## one Rh atom on free-standing monolayer 1H-WS2 with a vacancy of one W and three of its S neighbours (cut from the upper face)
r2SCAN+rVV10 results
remark: not checked against measurements; leaving the opening costs more
out-of-plane diffusion barrier across the sheet from the top side, from the landing site: 0.87 eV
through-sheet diffusion barrier from below, starting at the landing site: 0.87 eV